Crystal & System & Method & Remark & Result \\
\hline
a-InGaZnO$_{4}$ (low density, 5.24 g/cc) & O vacancy holding one H (charge +1) & DFT-r2SCAN & not checked against measurements; a learned potential made the glass; with the core hole its sign may differ; some sites aren't minima in HSE06; some sites include a lasting rearrangement of the glass & site-to-site 1σ variation in the initial-state O 1s CLS for 24 sites, each an average over O within 4 Å of the defect, relative to the same atoms without the defect 0.13 eV \\
amorphous In-Ga-Zn-O (In:Ga:Zn = 2:1:3) & O vacancy holding two H (charge +2) & DFT-r2SCAN & not checked against measurements; a learned potential made the glass; with the core hole its sign may differ; some sites include a lasting rearrangement of the glass & 1σ scatter in the initial-state O 1s XPS binding-energy shift among 7 sites, each averaged over the O within 4 Å of the defect other than hydroxyl O, relative to the same atoms without it 0.05 eV \\